Calculated properties

Task: estimate the hybrid DFT (HSE06) result for N_O defect near the interface between amorphous Al₂O₃ and the amorphous InGaZnO₄ beneath it (site with 2 Al and 2 In neighbors in amorphous Al₂O₃, 0.4 Å away from interface 2) (remark: one site in one model; a metastable level; includes a wider rearrangement of the stack; not converged with the cell's size; this method missed its lab check; includes rebonding).
Answer: vertical level above valence band of amorphous InGaZnO4 (charge +3 to +2) 3.20 eV, relaxation energy after the vertical transition (charge +3 to +2) 1.66 eV, vertical level above valence band of amorphous InGaZnO4 (charge +2 to +3) 0.24 eV, relaxation energy after the vertical transition (charge +2 to +3) 1.31 eV and mass-weighted displacement ΔQ between the charge states (+3/+2) 9.3 amu^½ Å